Simulation summary

[HSEsol] PbB2ZrO6 (R-3), Ga at the Pb position (Ga_Pb), 1/7 substitution: calculated width of the largest electronic gap close to E_F = 2.500 eV, calculated electronic gap between occupied and empty levels = 1.410 eV, total magnetic moment per cell = 1 μB, largest atomic spin magnetic moment = 0.428 μB
[DSH] ZnP2 (Pna21), Sb at the P position (Sb_P) (site 1 of 2), 1/16 substitution: calculated width of the largest electronic gap close to E_F = 1.720 eV, calculated electronic gap between occupied and empty levels = 1.720 eV; vs measured: undoped ZnP2 (black modification (type 2)): band gap = 1.6 eV (single crystal, 2 K, from C exciton series, E parallel to c)
[LDA] ordered GeSe0.25Te0.75 (Pm), Sb at the Se position (Sb_Se), 1/4 substitution: calculated width of the largest electronic gap close to E_F = 0.250 eV, calculated electronic gap between occupied and empty levels = 0.000 eV
[HSE06+D3(BJ)] AgNCO (P21/m), Sb at the O position (Sb_O), 1/8 substitution: calculated width of the largest electronic gap close to E_F = 1.616 eV, calculated electronic gap between occupied and empty levels = 0.944 eV, total magnetic moment per cell = 1 μB